Within r²SCAN, vacancy-mediated rhodium diffusion in Al (Fm-3m) (on the Al sublattice, in a pair with one Al vacancy) (remark: this method missed its lab check on differences between solutes) is found to have an activation energy for diffusion including vacancy formation, thermal equilibrium vacancies of 2.26 eV and an activation energy of diffusion at a fixed vacancy concentration of 1.53 eV.
Within RPBE on r2SCAN geometries, nickel vacancy (Vac_{Ni}) diffusion in Ni2Al3 (P-3m1) (self-diffusion, chemical potentials bounded by the elemental phases or spontaneous vacancy formation, competing compounds not considered) (remark: the same calculation in r2SCAN missed its lab check; the whole cell distorts, so it may depend on the cell's size; diffusion in real samples may be far faster) is found to have a Ni-rich activation energy for diffusion via equilibrium vacancies of 4.19 eV and an Al-rich activation energy for diffusion via equilibrium vacancies of 2.70 eV.
Within RPBE on r2SCAN geometries, vacancy-mediated palladium diffusion in Hf (P63/mmc) (on the Hf sublattice, in a pair with one Hf vacancy) (remark: the same calculation in r2SCAN missed its lab check on differences between solutes) is found to have an activation energy for diffusion including vacancy formation, thermal equilibrium vacancies of 2.81 eV and an activation energy of diffusion at a fixed vacancy concentration of 0.57 eV.
Within optB86b-vdW on r2SCAN geometries, vacancy-mediated bismuth diffusion in Nb2N (P-31m) (substitutional on the Nb site, paired with a Nb vacancy, chemical potentials limited by the elemental phases or spontaneous vacancy formation, competing compounds neglected) (remark: the same calculation in r2SCAN missed its lab check; diffusion in real samples may be far faster) is found to have a Nb-rich activation energy for diffusion via equilibrium vacancies of 5.59 eV and a N-rich activation energy for diffusion via equilibrium vacancies of 4.01 eV.
Within PBEsol on r2SCAN geometries, vacancy-mediated manganese diffusion in RuSi (Pm-3m) (substitutional on the Si site, paired with a Si vacancy, chemical potentials limited by the elemental phases or spontaneous vacancy formation, competing compounds neglected) (remark: the same calculation in r2SCAN missed its lab check; may not be converged with the cell's size; diffusion in real samples may be far faster) is found to have a Ru-rich activation energy for diffusion via equilibrium vacancies of 3.36 eV and a Si-rich activation energy for diffusion via equilibrium vacancies of 4.28 eV.
Vacancy-mediated gallium diffusion in TiSi2 (Cmcm) (replacing silicon, paired with a silicon vacancy, axes a < c < b, rich limits from the pure elements or spontaneous vacancy formation, competing compounds not considered) was studied in PBEsol on r2SCAN geometries (remark: the same calculation in r2SCAN missed its lab check; diffusion in real samples may be far faster), where its Ti-rich activation energy for diffusion via equilibrium vacancies equals 0.84 eV and its Si-rich activation energy for diffusion via equilibrium vacancies equals 1.85 eV.